Simulation summary

Within r2SCAN + T-matrix and Boltzmann transport, K on In's site in ZnInGaO4 (R3m) (ordered model, charge -2, no free-carrier scattering, averaged over directions) (remark: this method missed its lab check on dopants that give free carriers; the defect's scattering is probably a little low; the real, disordered material conducts heat much less well) is found to have a number density of defects degrading the 300 K lattice thermal conductivity by 10% of 7e+19 per cm³.
A Zn atom (bonded to 4 O; 3.67 Å from the defect) at interstitial H (charge -1; as a hydroxyl; nearest metals Zn at 2.3 Å, Zn at 2.4 Å, Zn at 2.5 Å, Zn at 2.5 Å and Zn at 2.5 Å) in amorphous In-Zn oxide (In:Zn = 1:3) was studied in r2SCAN (remark: such values missed their lab check; a learned potential made the glass; it may ionize in a larger cell; metals trap two of the electrons, and in HSE06 such forms are almost never as stable as charge +1), where its ⁶⁷Zn C_Q equals 17.7 MHz and its asymmetry parameter of the nuclear quadrupole interaction equals 0.42.